Calculations on Cu in an interstitial position paired with S replacing O (Cu_i–S_O) in baddeleyite-type hafnia (charge 0, spin 1/2, on the O site with 3 Hf at a mean 2.08 Å, about C1 symmetry, nucleus: Hf with 7 O at 2.08 to 2.28 Å and 1 Cu at 2.65 Å, 2.65 Å from the atom with the most spin) with HSE06 (remark: hardly checked against measurements for such a metal; this charge is never the stable one; the orbital term is left out, and may be large; the isotropic part lacks core polarization) yield a hafnium-177 hyperfine interaction tensor eigenvalue closest to zero of 21.5 MHz, a principal component of A(¹⁷⁷Hf) with the second-largest magnitude of 24.9 MHz and a largest-magnitude principal value of the ¹⁷⁷Hf hyperfine tensor of 49.2 MHz.